Computed values

r2SCAN+rVV10 run on unsupported (111) nanosheet comprising 5 cationic layers of c-HfO2 (Fm-3m), pristine surface, fixed symmetry (remark: not checked against measurements; keeps its phase only while its symmetry is held; the k-mesh can miss a band edge) finished: ionisation energy (mean of both faces) = 7.23 eV, electron affinity (mean of both faces) = 2.74 eV, calculated band gap (counting any surface states) = 4.49 eV
HSE06 on r2SCAN+rVV10 geometries run on a free-standing (011) film of 8 cation layers cut from monoclinic (P21/c) Hf0.5Zr0.5O2, Hf and Zr in alternate planes, in-plane lattice relaxed, with areas as cut, bare (remark: not checked against measurements; the k-mesh can miss a band edge) finished: ionisation energy (mean of both faces) = 7.07 eV, electron affinity (mean of both faces) = 1.73 eV, calculated band gap (counting any surface states) = 5.34 eV
r2SCAN+rVV10 run on a free-standing (001) film of 6 cation layers cut from polar orthorhombic (Pca21) ZrO2, polar axis c, with 2 H2O taken up on each face per 27 Å² cell, faces named by its polarization as cut (remark: not checked against measurements; the film left that phase as it relaxed, and what it became depends on the search; sensitive to the arrangement of H; the k-mesh can miss a band edge) finished: ionisation energy (polarization's positive face) = 5.23 eV, ionisation energy (polarization's negative face) = 5.57 eV, electron affinity (polarization's positive face) = 0.69 eV, electron affinity (polarization's negative face) = 1.03 eV, calculated band gap (counting any surface states) = 4.54 eV